r2SCAN + one-dimensional multiphonon theory with HSE06 coupling run on m-hafnium oxide, C(i), net spin 0 μB at charge +4 and 1 μB at charge +3, in a metastable form at charge +3 (remark: one charge is never the lowest (negative U); from an extrapolated curve; near or past the s-wave limit, so it only shows fast capture; such values missed their lab check badly, and real capture can be far faster) finished: direct multiphonon electron capture cross-section at 300 K, charge state +4 = 6.5e-13 cm²